Calculated properties

formula	system	theory	remark	result
Ir grown on Ir(100) by thermal ALD from (1,3-butadiene)(cyclopentadienyl)iridium followed by O2 and then H2	doses: 10 Pa for 2 s then 100 Pa for 10 s then 100 Pa for 10 s, with 5 s purges	a mean-field microkinetic model on r2SCAN+rVV10//rev-vdW-DF2 (worse than guessing on published processes)	this model missed its lab check; the model has no sink for the precursor's carbon, so any that stays limits growth	T_min of the ALD window (scan range 50–400 °C) 50 °C
thermal atomic layer deposition of cobalt on Co(0001) from cobalt acetylacetonate (Co(acac)2) and O2	doses: 10 Pa for 2 s then 100 Pa for 10 s, with 5 s purges, acac: acetylacetonate	a mean-field microkinetic model on r2SCAN+rVV10//rev-vdW-DF2 (worse than guessing on published processes)	this model missed its lab check; the growth of metal is probably false, as such processes give oxides; the model has no sink for the precursor's carbon, so any that stays limits growth; the precursor may be bound too weakly, as this method favours another spin; saturation is unsure, as dense layers rebuild the surface	T_min of the ALD window (scan range 50–400 °C) 275 °C
thermal ALD of CoSi2 on Co/Si-terminated CoSi2(110) from Co(iPr-amd)2, then SiH4, then H2	doses: 10 Pa for 2 s then 100 Pa for 10 s then 100 Pa for 10 s, with 5 s purges, iPr-amd: N,N'-diisopropylacetamidinate	a mean-field microkinetic model on rev-vdW-DF2 (worse than guessing on published processes)	this model missed its lab check; the precursor already loosens a ligand as it lands; the model has no sink for the precursor's carbon, so any that stays limits growth; rests on which adsorbates are assumed to crowd each other; the precursor may go on decomposing, so the real window may end far lower; the film may be impure	T_min of the ALD window (scan range 50–400 °C) 400 °C
thermal atomic layer deposition of W on W(110) from WBr5 and Si2H6, with WBr5 dosed first	doses: 10 Pa for 2 s then 100 Pa for 10 s, with 5 s purges	a mean-field microkinetic model on optB88-vdW//rev-vdW-DF2 (worse than guessing on published processes)	this model missed its lab check; near this end, the outcome rests on a by-product's vapour pressure, which is very unsure	T_min of the ALD window (scan range 50–400 °C) 150 °C
Rh(acac)(CO)2/O2 thermal ALD of Rh on Rh(100) with an additional H2 pulse after the O2 step of each cycle	doses: 10 Pa for 2 s then 100 Pa for 10 s then 100 Pa for 10 s, with 5 s purges, acac: acetylacetonate	a mean-field microkinetic model on r2SCAN+rVV10//rev-vdW-DF2 (worse than guessing on published processes)	this model missed its lab check; the model has no sink for the precursor's carbon, so any that stays limits growth; saturation is unsure, as dense layers rebuild the surface	T_min of the ALD window (scan range 50–400 °C) 75 °C
thermal ALD of TiN on N/Ti-terminated TiN(100) from Ti(CH3)Cl3, then (CH3)2NNH2	doses: 10 Pa for 2 s then 100 Pa for 10 s, with 5 s purges	a mean-field microkinetic model on rev-vdW-DF2 (worse than guessing on published processes)	this model missed its lab check; the model lacks some of a nitride's states, so a lack of growth may be false; growth from the precursor alone may be false; the model has no sink for the precursor's carbon, so any that stays limits growth; the precursor may go on decomposing, so the real window may end far lower; by-products leave only because the model's crowding weakens their binding	T_min of the ALD window (scan range 50–400 °C) 350 °C
thermal atomic layer deposition of Pt on Pt(111) from Pt(CH3)2(CO)2 and NH3, with Pt(CH3)2(CO)2 dosed first	doses: 10 Pa for 2 s then 100 Pa for 10 s, with 5 s purges	a mean-field microkinetic model on optB88-vdW//rev-vdW-DF2 (worse than guessing on published processes)	this model missed its lab check; the model has no sink for the precursor's carbon, so any that stays limits growth; saturation is unsure, as dense layers rebuild the surface	T_min of the ALD window (scan range 50–400 °C) 300 °C
thermal ALD of Ru on Ru(10-11) from Ru(acac)3, then O2	doses: 10 Pa for 2 s then 100 Pa for 10 s, with 5 s purges, acac: acetylacetonate	a mean-field microkinetic model on optB88-vdW//rev-vdW-DF2 (worse than guessing on published processes)	this model missed its lab check; the precursor already loosens a ligand as it lands; the model has no sink for the precursor's carbon, so any that stays limits growth; saturation is unsure, as dense layers rebuild the surface	T_min of the ALD window (scan range 50–400 °C) 175 °C
thermal ALD cycle Mo(C6H6)2/purge/O2/purge/H2/purge for Mo growth on Mo(321)	doses: 10 Pa for 2 s then 100 Pa for 10 s then 100 Pa for 10 s, with 5 s purges	a mean-field microkinetic model on RPBE//rev-vdW-DF2 (worse than guessing on published processes)	this model missed its lab check; every site acts as a step edge in the model; the precursor already loosens a ligand as it lands; the model has no sink for the precursor's carbon, so any that stays limits growth; saturation is unsure, as dense layers rebuild the surface; the window has gaps; near this end, the outcome rests on a by-product's vapour pressure, which is very unsure; near this end, the lack of growth may be false, as a ligand can't leave in the model	T_min of the ALD window (scan range 50–400 °C) 300 °C
MoSi2 thermal ALD using MoF5 as the first precursor and SiH2I2 as the second, on the Mo/Si-terminated tetragonal MoSi2(110) substrate	doses: 10 Pa for 2 s then 100 Pa for 10 s, with 5 s purges	a mean-field microkinetic model on r2SCAN+rVV10//rev-vdW-DF2 (worse than guessing on published processes)	this model missed its lab check; growth from the precursor alone may be false; some by-products' volatility is assumed; a dose's limit may be the assumed depth at some temperatures	T_min of the ALD window (scan range 50–400 °C) 150 °C; atomic layer deposition window, upper temperature (scanned 50–400 °C) 400 °C